Within HSE06, Ag2TlBSe4 [I-4] is found to have a formation energy of -0.2 eV per atom.